Sc2Pd9Sn (P4/mmm) / r2SCAN / absorption of a small sphere in water (400 to 700 nm): 11 μm²/μm³ / absorption of a small sphere in water (700 to 1350 nm): 4.4 μm²/μm³
PdV2Se2S4 (C2/m) / r2SCAN+rVV10 / absorption of a small sphere in water (400 to 700 nm): 9.9 μm²/μm³ / absorption of a small sphere in water (700 to 1350 nm): 3.9 μm²/μm³
Ag12ZnAl6 (R-3) / r2SCAN / absorption of a small sphere in water (400 to 700 nm): 15 μm²/μm³ / absorption of a small sphere in water (700 to 1350 nm): 2.9 μm²/μm³
ScZrAs (P4/nmm) / r2SCAN / absorption of a small sphere in water (400 to 700 nm): 15 μm²/μm³ / absorption of a small sphere in water (700 to 1350 nm): 6.5 μm²/μm³
YRhP (P-6m2) / r2SCAN / absorption of a small sphere in water (400 to 700 nm): 31 μm²/μm³ / absorption of a small sphere in water (700 to 1350 nm): 4.4 μm²/μm³
HfCu6Si2 (P4/mmm) / r2SCAN / absorption of a small sphere in water (400 to 700 nm): 18 μm²/μm³ / absorption of a small sphere in water (700 to 1350 nm): 4.5 μm²/μm³
Ag2Bi (Fd-3m) / r2SCAN / absorption of a small sphere in water (400 to 700 nm): 13 μm²/μm³ / absorption of a small sphere in water (700 to 1350 nm): 4.6 μm²/μm³
Sc6PtAl5 (Cmmm) / r2SCAN / absorption of a small sphere in water (400 to 700 nm): 16 μm²/μm³ / absorption of a small sphere in water (700 to 1350 nm): 4.3 μm²/μm³
Sc4PdIn12 (Im-3m) / r2SCAN / absorption of a small sphere in water (400 to 700 nm): 13 μm²/μm³ / absorption of a small sphere in water (700 to 1350 nm): 3.9 μm²/μm³
TiPdPtZn (F-43m) / r2SCAN / absorption of a small sphere in water (400 to 700 nm): 15 μm²/μm³ / absorption of a small sphere in water (700 to 1350 nm): 6.6 μm²/μm³
Ba3Mg2In4 (C2/m) / r2SCAN / absorption of a small sphere in water (400 to 700 nm): 20 μm²/μm³ / absorption of a small sphere in water (700 to 1350 nm): 6.5 μm²/μm³
ScNi5In7 (Imm2) / r2SCAN / absorption of a small sphere in water (400 to 700 nm): 13 μm²/μm³ / absorption of a small sphere in water (700 to 1350 nm): 6.0 μm²/μm³
Ti2NiZn3 (P6/mmm) / r2SCAN / absorption of a small sphere in water (400 to 700 nm): 16 μm²/μm³ / absorption of a small sphere in water (700 to 1350 nm): 4.4 μm²/μm³
Sc4Ni2Pt (R-3m) / r2SCAN / absorption of a small sphere in water (400 to 700 nm): 19 μm²/μm³ / absorption of a small sphere in water (700 to 1350 nm): 6.7 μm²/μm³
Rh4Zn2SnGe (P4/mmm) / r2SCAN / absorption of a small sphere in water (400 to 700 nm): 17 μm²/μm³ / absorption of a small sphere in water (700 to 1350 nm): 6.5 μm²/μm³
Sr3Zn2Ge3 (Cmcm) / r2SCAN / absorption of a small sphere in water (400 to 700 nm): 9.8 μm²/μm³ / absorption of a small sphere in water (700 to 1350 nm): 2.8 μm²/μm³